According to r2SCAN, a (010) slab of orthorhombic VMgO3 [#63] (20.3 Å thin film) has a largest atomic spin magnetic moment of 0.801 μ_B.
According to r²SCAN+rVV10, a neutral Si vacancy in Sn2GeSi3N8 [R3m] (28-atom cell, from the pure elements) has a formation enthalpy of 9.41 eV.
According to r2SCAN, a neutral Pt vacancy defect (Vac_Pt) (site 4 of 4) in tetragonal Cu2Pt9Ti [#123] (48-site supercell) has an average outward displacement of the defect's nearest neighbors of -0.062 Å and a maximum atomic displacement in the host lattice of 0.071 Å.
At the HSE06 level, a (11-20) slab of rhombohedral NiSrH6 [#166] (4.7 Å thin film) shows a CBM depth below vacuum of 2.49 eV.
At the HSE06 level, a (100) slab of tetragonal SnCd2GeP4 [#82] (8.7 Å thin film) shows a calculated minimum direct band gap of 1.377 eV.
According to HSE06, a (11-20) slab of wurtzite magnesium sulphide (6.0 Å thin film) has an E_surf of 0.61 J m⁻².
According to r²SCAN+D3(BJ), Ge substituting for In (site 1 of 2) in Pt12PdIn3 [P4/mmm] (1 in 6) has a near-Fermi-level density of states (DOS, window half-width ≈ 0.4 eV) of 0.782 states/eV per atom.
According to rMS-RPBEl, Bi4S3OTe2 [C222] has a near-Fermi-level density of states (DOS, window half-width ≈ 0.4 eV) of 0.398 states/eV per atom.
At the HSE06 level, triclinic VNbO5 [#2] shows a volume of 13.0 A^3/atom.
At the r²SCAN+rVV10 level, a Nb-for-Ti substitution (Nb_Ti) in hexagonal Cu2Ti [#191] (sublattice concentration 1/9) shows a substitution energy of 0.15 eV.
At the HSE06 level, a (110) film of Pd8Te (~12 Å thick, outermost Pd replaced by Ni) (remark: doubtful) shows a work function Φ of 4.08 eV.
In experiments on undoped BaZrO3 (cubic perovskite, Pm-3m), the band gap is 5.3 eV. According to DSH, a Hf-for-Zr substitution (Hf_Zr) in rhombohedral BZO [#167] (sublattice concentration 1/6) has a calculated largest energy gap near the Fermi level of 5.938 eV and a calculated E_LUMO − E_HOMO of 5.938 eV.
According to PBEsol, monoclinic SnPb4S3Se2 [#8] has a bulk modulus of 53 GPa.
According to r²SCAN+rVV10+SOC, a neutral Ta vacancy defect (Vac_Ta) in tetragonal TaZrSi [#129] (relative to the pure elements, supercell of 24 atoms) has a formation enthalpy of 2.38 eV.
According to PET-OMat-S (machine-learned potential), Cd3Al2GaAs3Se3 [Cm] has a Hill-averaged shear modulus GH of 25.56 GPa, a Young's modulus E in the Hill approximation of 65.92 GPa, a Γ-point frequency of the computational cell's topmost phonon branch of 326.9 cm^-1, an E_mix (ref. CdAlAsSe and CdGaAsSe, both R3m) of 0.632 meV/atom, an isotropic Poisson ratio (VRH) of 0.289 and a longitudinal acoustic velocity (polycrystalline average) of 4.221 km s⁻¹.
According to HSE06, a (100) slab of tetragonal Ga2In2Ca [#139] (4.6 Å thin film) has a calculated VBM–CBM gap of 0.00 eV.
At the HSE06 level, tetragonal Co3WTi4 [#123] shows a near-Fermi-level density of states (DOS, window half-width ≈ 0.4 eV) of 0.644 states/eV per atom.
According to PBEsol, tetragonal GaPd2LaGe [#129] has a near-Fermi-level density of states (DOS, window half-width ≈ 0.4 eV) of 0.673 states/eV per atom.
At the r²SCAN+SOC level, a (100) slab of orthorhombic InMg5 [#38] (4.8 Å thin film) shows a work function Φ of 3.76 eV.
According to r²SCAN+SOC, the (111) surface of YbIn3 [Pm-3m] (13.2 Å film) has a near-Fermi-level density of states (DOS, window half-width ≈ 0.2 eV) of 2.179 states/eV per atom.
At the r2SCAN level, a (100) slab of monoclinic Zn2IrY8 [#12] (8.4 Å thin film) shows an average nearest-neighbor distance ⟨dNN⟩ of 2.841 Å, a slab thickness between the outermost nuclei of 6.741 Å and a minimum nearest-neighbour distance of 2.805 Å.
According to MACE-MPA-0 (machine-learned potential), trigonal MoCr2W2ZrN6 [#149] has a c44 of 79.07 GPa, a Γ-point frequency of the computational cell's topmost phonon branch of 611.2 cm^-1, an isotropic Poisson ratio (VRH) of 0.341, a longitudinal acoustic velocity (polycrystalline average) of 6.570 km s⁻¹, a transverse wave speed cT in a polycrystalline solid of 3.229 km s⁻¹ and a Debye temperature from elastic wave velocities of 502.0 K.
According to r2SCAN, a (11-20) slab of rhombohedral AlCoLa2O6 [#148] (10.7 Å thin film) has a CBM depth below vacuum of 4.36 eV.
According to LDA, a sheet of tetragonal silicon(IV) selenide [#115] (2 ML) has a CBM depth below vacuum of 3.66 eV.